{"formula": "TaWMo2P4", "sg": "Pmm2, No. 25", "xc": "PET-MAD-S 1.6 (machine-learned potential)", "formation energy from the elements [eV/atom]": -0.68}
{"formula": "Y2AgC", "sg": "R-3m, No. 166", "xc": "HSE", "formation energy from the elements [eV/atom]": -0.31}
{"formula": "Ca2PbBr6", "sg": "C2/m, No. 12", "xc": "DFT-LDA", "remark": "doubtful: it includes the strain energy of another functional's geometry", "formation energy from the elements [eV/atom]": -1.95}
{"formula": "InAl2GaP2Bi2", "sg": "Amm2, No. 38", "xc": "PET-OMat-S (machine-learned potential)", "formation energy from the elements [eV/atom]": -0.09}
{"formula": "Sc2BrCl5", "sg": "P1, No. 1", "xc": "r²SCAN", "remark": "doubtful: it includes the strain energy of another functional's geometry", "formation energy from the elements [eV/atom]": -2.37}
{"formula": "CaLaS2", "sg": "P4/mmm, No. 123", "xc": "TM", "formation energy from the elements [eV/atom]": -2.25}
{"formula": "Hf4CO", "sg": "P2/m, No. 10", "xc": "GGA-PBEsol", "formation energy from the elements [eV/atom]": -1.25}
{"formula": "Cd2GeSiAs4", "sg": "I-42m, No. 121", "xc": "HSE", "formation energy from the elements [eV/atom]": -0.10}
{"formula": "LaSrSb2As2", "sg": "Amm2, No. 38", "xc": "HSE", "remark": "doubtful: it includes the strain energy of another functional's geometry", "formation energy from the elements [eV/atom]": -0.97}
{"formula": "Ba2CaRuSe6", "sg": "I4/m", "xc": "mBEEF", "formation energy from the elements [eV/atom]": -1.24}
{"formula": "TiHfSi2", "sg": "Pmc2_1, No. 26", "xc": "PET-OMat-S (machine-learned potential)", "formation energy from the elements [eV/atom]": -0.77}
{"formula": "HfZrNb2Ge2", "sg": "I4mm", "xc": "r2SCAN+SOC", "formation energy from the elements [eV/atom]": -0.74}
{"formula": "Zn2Hg4Se3S3", "sg": "P1, No. 1", "xc": "r²SCAN", "formation energy from the elements [eV/atom]": -0.46}
{"formula": "BaSrCu2Ga2", "sg": "P-3m1, No. 164", "xc": "r²SCAN", "formation energy from the elements [eV/atom]": -0.25}
{"formula": "CaMg2NSb", "sg": "P4/mmm, No. 123", "xc": "r²SCAN", "formation energy from the elements [eV/atom]": -0.92}
{"formula": "AgBiSnS4", "sg": "Imma", "xc": "r²SCAN", "formation energy from the elements [eV/atom]": -0.41}
{"formula": "Ti3Fe", "sg": "Immm, No. 71", "xc": "r²SCAN", "formation energy from the elements [eV/atom]": -0.08}
{"formula": "Al2AsSb", "sg": "P3m1", "xc": "HSE", "formation energy from the elements [eV/atom]": -0.41}
{"formula": "YMoN3", "sg": "P21/m", "xc": "GGA-PBEsol", "formation energy from the elements [eV/atom]": -1.00}
{"formula": "Sc2SbAsSe6", "sg": "Pm", "xc": "HSE", "remark": "doubtful: it includes the strain energy of another functional's geometry", "formation energy from the elements [eV/atom]": -1.02}
{"formula": "Pd3In2", "sg": "P-3m1, No. 164", "xc": "MACE-MPA-0 (machine-learned potential)", "formation energy from the elements [eV/atom]": -0.37}
{"formula": "NaAg2AlF6", "sg": "R-3", "xc": "GGA-PBEsol", "formation energy from the elements [eV/atom]": -2.34}
{"formula": "KGeO6I", "sg": "P312, No. 149", "xc": "optB86b-vdW", "formation energy from the elements [eV/atom]": -1.27}
{"formula": "B6N2P2SbAs", "sg": "P1, No. 1", "xc": "r²SCAN", "formation energy from the elements [eV/atom]": -0.17}